First-principles data

HSE06 predicts that a tellurium atom occupying an oxygen lattice site ($\mathrm{Te_{O}}$) in monoclinic HfO$_{2}$ (charge +1, spin 1/2, on the O site with 3 Hf at a mean 2.08 Å, about C1 symmetry, nucleus: Hf with 6 O at 2.02 to 2.26 Å and 1 Te at 2.93 Å, 2.93 Å from the atom with the most spin) (remark: this charge is never the stable one) has a spin-up minus spin-down electron count in the atom's Voronoi cell of 0.024 electrons, a N$_{p}$↑ − N$_{p}$↓ in the atom's PAW sphere of 0.001 electrons and a d contribution to the site's PAW-sphere spin magnetisation of 0.013 electrons.

DD-PBE0 on HSE06 geometries predicts that W on Hf's site next to interstitial O in HfZrO4 [Pc] (polar orthorhombic phase, Hf and Zr in alternate (001) planes, charge -2, spin 1, about C1 symmetry, nucleus: Hf with 7 O at 2.05 to 2.24 Å, 3.5 Å from the atom with the most spin) has a spin-up minus spin-down electron count in the atom's Voronoi cell of 0.005 electrons.

r2SCAN on HSE06 geometries predicts that the scandium-oxygen pair ($\mathrm{Sc_{Si}}$–$\mathrm{O_{C}}$) in 4H-SiC (4H polytype, charge 0, spin 1/2, on the hexagonal site of C and the quasi-cubic site of Si, about C1 symmetry, nucleus: Si with 4 C at 1.87 to 1.89 Å, 2.93 Å from the atom with the most spin) has a spin-up minus spin-down electron count in the atom's Voronoi cell of 0.027 electrons.

PBEsol on HSE06 geometries predicts that C on Si's site next to Ge on Si's site in beta-Si3N4 [P63/m] (charge +1, spin 1/2, about C1 symmetry, nucleus: Si with 4 N at 1.73 Å, 1.73 Å from the atom with the most spin) has a spin-up minus spin-down electron count in the atom's Voronoi cell of 0.008 electrons.

HSE06 predicts that the selenium-gold pair ($\mathrm{Se_{Si}}$–$\mathrm{Au_{Si}}$) in diamond cubic Si [Fd$\bar{3}$m] (charge +1, spin 1, about C3v symmetry, nucleus: Si with 4 Si at 2.35 to 2.36 Å, 7.71 Å from the atom with the most spin, mean of 6 alike) (remark: the ground state is unsure) has a spin-up minus spin-down electron count in the atom's Voronoi cell of 0.015 electrons, a spin-up minus spin-down s occupation in the atom's PAW sphere of 0.001 electrons, a N$_{p}$↑ − N$_{p}$↓ in the atom's PAW sphere of 0.006 electrons and a d contribution to the site's PAW-sphere spin magnetisation of 0.001 electrons.